When K2LiYSb2 (space group #115) is calculated with r2SCAN meta-GGA, the net magnetic moment μ is 0.0 μ_B/atom.

When SnRuTe (space group Pmn21) is calculated with r2SCAN meta-GGA, the net magnetic moment μ is 0.0 μ_B/atom.

When CoCrN2 (space group #115) is calculated with r2SCAN meta-GGA, the net magnetic moment μ is 0.2 μ_B/atom.

We ran r2SCAN+rVV10 on GdCu2I5 (space group #15) and found that its net magnetic moment μ is 0.9 μ_B/atom.

We ran r2SCAN meta-GGA on LiMnSnS4 (space group P4122) and found that its net magnetic moment μ is 0.0 μ_B/atom.

When NaLi2Bi (space group #225) is calculated with HSE06 hybrid DFT, the net magnetic moment μ is 0.0 μ_B/atom.

We ran r2SCANh on BaCdO2 (space group Pnma) and found that its net magnetic moment μ is 0.0 μ_B/atom.

We ran r2SCAN meta-GGA on BaThO3 (space group #62) and found that its net magnetic moment μ is 0.0 μ_B/atom.

We ran DFT (PBE) on CaMnAs2 (space group #11) and found that its net magnetic moment μ is 0.0 μ_B/atom.

We ran DFT (PBE) on CrP4 (space group C2/c) and found that its net magnetic moment μ is 0.0 μ_B/atom.

When ZrOsBe (space group #189) is calculated with r2SCAN meta-GGA, the net magnetic moment μ is 0.0 μ_B/atom.

When PbCl2 (space group #174) is calculated with r2SCAN+rVV10, the net magnetic moment μ is 0.0 μ_B/atom.

We ran r2SCAN+rVV10 on OsTeSe (space group #31) and found that its net magnetic moment μ is 0.0 μ_B/atom.

We ran DFT (PBE) on Mn4B3C (space group #6) and found that its net magnetic moment μ is 0.9 μ_B/atom.

When Ba4Mn3O9 (space group #187) is calculated with r2SCAN+U, the net magnetic moment μ is 0.0 μ_B/atom.

When Li5Cu9Al2Si4 (space group #115) is calculated with r2SCAN meta-GGA, the net magnetic moment μ is 0.0 μ_B/atom.

When ZnFeBTe4O12 (space group I212121) is calculated with r2SCAN+U, the net magnetic moment μ is 0.0 μ_B/atom.

When Lu2Co15Zn2 (space group #166) is calculated with r2SCAN meta-GGA, the net magnetic moment μ is 1.3 μ_B/atom.

We ran DFT (PBE) on LiLaGe2 (space group #62) and found that its net magnetic moment μ is 0.0 μ_B/atom.

When TiBeSi2 (space group #139) is calculated with r2SCAN meta-GGA, the net magnetic moment μ is 0.0 μ_B/atom.

We ran r2SCAN+rVV10 on EuSnS2 (space group #26) (remark: the magnetic order is undecided) and found that its net magnetic moment μ is 0.0 μ_B/atom.

We ran r2SCAN meta-GGA on layered LiFeO2 (space group R-3m) and found that its net magnetic moment μ is 0.0 μ_B/atom.

When Cu3Mg(OH)6Cl2 (space group #164) is calculated with r2SCAN+rVV10 (remark: the magnetic order is undecided), the net magnetic moment μ is 0.2 μ_B/atom.

When SbAsTeSe2 (space group #1) is calculated with r2SCAN+D4, the net magnetic moment μ is 0.0 μ_B/atom.

We ran r2SCAN meta-GGA on Ti2NbAu (space group Fm-3m) and found that its net magnetic moment μ is 0.0 μ_B/atom.

When MnCu (space group #53) is calculated with r2SCAN meta-GGA, the net magnetic moment μ is 0.0 μ_B/atom.

When Ac2NiMnO6 (space group #225) is calculated with r2SCAN+U, the net magnetic moment μ is 0.5 μ_B/atom.

When CaAl2ThO6 (space group #155) is calculated with r2SCAN meta-GGA, the net magnetic moment μ is 0.0 μ_B/atom.

Experimentally, CeCo12B6 (R-3m) has a saturation moment per atom of 0.237 μB (SrNi12B6 type, 77 K). When CeCo12B6 (space group R-3m) is calculated with r2SCAN meta-GGA, the net magnetic moment μ is 0.5 μ_B/atom.

When LaWO3 (space group #62) is calculated with r2SCAN+U, the net magnetic moment μ is 0.0 μ_B/atom.

When stibnite Sb2S3 is calculated with r2SCAN+D4, the net magnetic moment μ is 0.0 μ_B/atom.

We ran r2SCAN+U on Ti2ClF5 (space group #8) and found that its net magnetic moment μ is 0.0 μ_B/atom.